HSE predicts that the (310) K2AuSb surface in Cmcm (Sb-terminated, with 2 K beneath, from the bulk band edges) has a valence band maximum below the vacuum level of 3.1 eV.